Calculations on a (110)-oriented surface of SiO2 [C222_1] (film 13.2 angstroms in thickness) with PBE yield a computed electronic band gap of 1.56 eV. Experiment gives bulk SiO2 (hexagonal, P3121) a band gap of 8.9 eV (direct).